[r²SCAN + transition-state theory] amorphous In2O3 containing an H_i defect, number of atoms: 180, sample index: 3 (remark: a learned potential made the glass; the activation energy is too high, to judge by measurements): log10 of the defect diffusivity in cm²/s, charge +1, 100 °C = -18.0, log10 of the defect diffusivity in cm²/s, charge +1, 200 °C = -14.7
[HSE06 (relaxed in HSE06) + transition-state theory with r²SCAN prefactors] low-density a-InGaZnO4 (4.75 g/cm³) with interstitial H, number of atoms: 168, sample index: 5 (remark: a learned potential made the glass; the activation energy is too high, to judge by measurements): log10 of the defect diffusivity in cm²/s, charge +1, 100 °C = -20.8, log10 of the defect diffusivity in cm²/s, charge +1, 200 °C = -16.6, log10 of the defect diffusivity in cm²/s, charge +1, 300 °C = -13.9, log10 of the defect diffusivity in cm²/s, charge +1, 400 °C = -12.0